Calculated properties

Formula, Space group, Case, Theory, Remark, Result, experiment
Bi1 Co4 In4 Sb1 Sn2, No. 6, -, r²SCAN, -, density 8.837 g cm⁻³; average nearest-neighbor distance ⟨d_NN⟩ 2.629 angstrom; lattice parameter a 7.564 angstrom; b-axis length 4.349 angstrom; length of lattice vector c 7.644 angstrom; lattice parameter β (conventional cell) 109.3 deg, -
Bi2 Ge2 Mg1 Pt7, No. 69, "Sb at the Ge position (Sb_Ge), substitution level 1/4", AM05, -, mean density of states in a window of roughly ±0.4 eV centred on E_F 0.527 states/eV per atom, -
Fe2 La1 Si1, No. 160, "(112̄0) surface, 7.8 Å slab", r²SCAN, doubtful, WF 3.6 eV, -
Al7 As4 Sb3, No. 44, "neutral Al-on-Sb antisite (Al_Sb) (site 2 of 2), 28-atom supercell, elemental reference states", GGA-PBEsol, -, formation energy E_f 2.6 eV, -
Cd1 Rb2 S4 Zn2, No. 12, -, PET-OMat-S+D3(BJ) (machine-learned potential), -, heat of formation -1.0 eV/atom, -
Cd2HgSe2Te, Cm, "neutral Te-on-Se antisite (next to 3 Cd and 1 Hg), 36-atom cell, from the pure elements", SevenNet-0 (machine-learned potential), -, formation energy E_f 0.3 eV, -
W2Ru3Ir3, Pm, "Pd substituting for Ir (site 3 of 3), 1 in 12", HSE, -, mean density of states in a window of roughly ±0.4 eV centred on E_F 0.316 states/eV per atom, -
Zr3Ti2Ir3, P63/mcm, -, GGA-PBEsol, -, elastic tensor component C33 292.0 GPa; elastic tensor component C44 51.20 GPa; polycrystalline Poisson's ratio ν (Hill average) 0.365, -
Al6 As5 Ga4 P2 Sb3, No. 5, -, HSE, -, computed E_gap 1.6 eV, -
Li1 P1 Sr1, No. 187, "(112̄0) surface, 10.6 Å slab", HISS, -, VBM depth below vacuum 3.5 eV, -
Mg2 S5 Zn3, No. 44, "(100) surface, 5.8 Å slab", HSE, -, computed direct band gap 3.843 eV, -
Pb4 Se2 Sn1 Te3, No. 44, "(100) surface, 8.9 Å slab", r²SCAN, -, EA 3.7 eV, -
GeSi6C, Amm2, "neutral Si vacancy (next to 1 C), 64-atom cell, from the pure elements", r²SCAN+rVV10, -, formation energy E_f 2.1 eV, -
Y2Fe2CSn2, C2/m, "(010) surface, 4.1 Å film", GGA-PBEsol, -, WF 4.1 eV, -
Cs2 Pd1 S2, No. 36, "(110) surface, 10.6 Å slab", r²SCAN, -, EA 1.5 eV, -
Ga4 In1 P5, No. 160, "(112̄0) surface, 7.8 Å slab", r²SCAN, -, EA 4.0 eV, -
C3 Hf8 N3, No. 2, "neutral vacant Hf site (Va_Hf) (site 2 of 5), 28-atom supercell, elemental reference states", PET-MAD-S 1.6 (machine-learned potential), -, formation energy E_f 3.9 eV, -
Ba4BiI5, Immm, "neutral I vacancy (6-fold site), 30-atom cell, from the pure elements", HSE, -, formation energy E_f 3.6 eV, -
rutile WO2, P42/mnm, "(101) surface, 4.7 Å film", r²SCAN, -, WF 3.9 eV, WO2 (P21/c): work function 4.95 eV
Hg1 Li2 Sn1 Te4, No. 121, "Pb at the Sn position (Pb_Sn), substitution level 1/4", HSE, -, computed max. energy gap near E_F 0.876 eV; computed electronic gap between occupied and empty levels 0.876 eV, -
Pd9ZnBi2, P4/mmm, "neutral Pd-on-Bi antisite, 24-atom cell", HSE, -, mean density of states in a window of roughly ±0.4 eV centred on E_F 0.508 states/eV per atom, -
Pt2 Ti3 Zn1, No. 51, "Zr at the Ti position (Zr_Ti) (next to 4 Pt, 4 Ti and 4 Zn), substitution level 1/12", HSE, doubtful, ΔE_sub 0.3 eV, -
Mn2 Nb1 Zr1, No. 225, "Ta at the Nb position (Ta_Nb), substitution level 1/8", GGA-PBEsol, -, mean density of states in a window of roughly ±0.4 eV centred on E_F 0.862 states/eV per atom; spin polarisation in the vicinity of the Fermi level -17.07 %; maximum local spin moment 0.306 μ_B, -
HfZr2TiS4O4, C2, -, DFT-LDA, doubtful: it includes the strain energy of another functional's geometry, formation energy referenced to the C222 phases of HfZr₂TiO₈ and HfZr₂TiS₈ 204.7 meV per atom, -
hexagonal barium bromide, No. 189, "(101̄0) surface, 7.3 Å slab", PET-OMat-S (machine-learned potential), -, γ_surf 0.2 J m-2, -
Ga1 In3 P2 Sb2, No. 160, "Si at the Ga position (Si_Ga), substitution level 1/4", r²SCAN, -, lattice parameter a 4.344 angstrom; length of lattice vector c 42.37 angstrom; ⟨d⟩ from the doped site to its 4 NNs 2.556 angstrom; ΔV/V (per-atom volumes) 0.398 %, -
La3 Pt8 Y1, No. 8, "Hf at the La position (Hf_La) (next to 4 La and 12 Pt), substitution level 1/9", rev-vdW-DF2, "doubtful: the average over energy may be far from the value at the Fermi level itself, and can even change the other way", mean density of states in a window of roughly ±0.4 eV centred on E_F 0.511 states/eV per atom, -
chalcopyrite cadmium germanium arsenide, -, "Cr at the Ge position (Cr_Ge), doped with 12.5% chromium", DFT-LDA, -, total spin magnetic moment of the cell 1.995 μ_B; maximum local spin moment 2.488 μ_B, -
Cd4 Hg1 S4 Se1, No. 8, "(010) surface, 4.2 Å slab", HSE, -, EA 3.6 eV, -
Ir2 Mn1 Ta1, No. 123, "neutral Ta-on-Mn antisite (Ta_Mn), periodic cell with 32 atoms", r²SCAN, doubtful: it relaxed to a cell whose proportions differ from the given one's by over 8%, mean density of states in a window of roughly ±0.4 eV centred on E_F 0.570 states/eV per atom; spin polarisation in the vicinity of the Fermi level -27.62 %; total spin magnetic moment of the cell 23.05 μ_B; maximum local spin moment 3.667 μ_B, -
Co2 Ge4 Ti2 Zr1, No. 12, -, mBEEF, doubtful: it includes the strain energy of another functional's geometry, heat of formation -0.6 eV/atom, -
Co1 Cu4 Pb2 Se8 Zn1, No. 38, -, GGA-PBEsol, -, mean atomic volume 23 Å³ per atom, -